Crystal & Method & Film–substrate separation [angstrom] \\
\hline
W(110) deposited on CaZrO3(001) & r2SCAN+rVV10 & 1.87 \\
CoAl(110) deposited on LaAlO3(10−10) & r2SCAN+rVV10 & 1.81 \\
Ir(001) deposited on BaO-terminated BaZrO3(001) & r2SCAN+rVV10 & 2.34 \\
CoAl(110) deposited on Sc2O3(110) & r2SCAN+rVV10 & 1.25 \\
Nb(110) deposited on polar orthorhombic hafnia-type HfO2(110) & r2SCAN+rVV10 & 1.51 \\
Rh(111) deposited on corundum-type Ga2O3(11−20) & r2SCAN+rVV10 & 1.84 \\
TiN(001) deposited on corundum-type In2O3(01−12) & r2SCAN+rVV10 & 1.93 \\
Re(0001) on TiO2(001) (anatase structure) & r2SCAN+rVV10 & 1.43 \\
K(110) on CaF2(111) (fluorite structure) & r2SCAN+rVV10 & 2.74 \\
Tl(0001) on TiO2(100) (rutile structure) & r2SCAN+rVV10 & 2.51 \\
Pt(001) deposited on NaF(110) & r2SCAN+rVV10 & 2.42 \\
Mo(110) deposited on bixbyite-type In2O3(110) & r2SCAN+rVV10 & 1.23 \\
Rh(111) deposited on Ta2O5(100) & r2SCAN+rVV10 & 2.00 \\
W(110) deposited on ThO2(111) & r2SCAN+rVV10 & 1.43 \\
Bi(0001) deposited on LaOBr(001) & r2SCAN+rVV10 & 3.13 \\
Rh(001) on Al2O3(11−20) (corundum structure) & r2SCAN+rVV10 & 1.71 \\
Pd(111) on Y2SiO5(−111) (X2 oxyorthosilicate structure) & r2SCAN+rVV10 & 2.05 \\
Pd(111) deposited on BaO-terminated BaZrO3(001) & r2SCAN+rVV10 & 2.50 \\
Au(001) deposited on Sb2O3(100) & r2SCAN+rVV10 & 2.10 \\
Ag(001) deposited on ZnTiO3(0001) & r2SCAN+rVV10 & 1.85 \\
Ru(0001) on In2O3(0001) (corundum structure) & r2SCAN+rVV10 & 2.31 \\
Ta(110) on LiCl(001) (rock salt structure) & r2SCAN+rVV10 & 2.02 \\
Ru(0001) on Ga2O3(01−12) (corundum structure) & r2SCAN+rVV10 & 2.02 \\
Sb(0001) deposited on MgO(001) & r2SCAN+rVV10 & 3.34 \\
Cu3Au(111) deposited on KCl(001) & r2SCAN+rVV10 & 2.86 \\
Re(0001) deposited on tetragonal zirconia-type ZrO2(001) & r2SCAN+rVV10 & 1.74 \\
Ni(111) deposited on Sc2Si2O7(110) & r2SCAN+rVV10 & 2.03 \\
Cu(111) deposited on LiGaO2(010) & r2SCAN+rVV10 & 1.79 \\
Pt(111) deposited on MgTiO3(0001) & r2SCAN+rVV10 & 2.30 \\
Ca(111) deposited on LiF(001) & r2SCAN+rVV10 & 2.77 \\
Ir(001) deposited on Hf-terminated SrHfO3(101) & r2SCAN+rVV10 & 2.09 \\
Rh(111) deposited on polar orthorhombic hafnia-type HfO2(110) & r2SCAN+rVV10 & 2.09 \\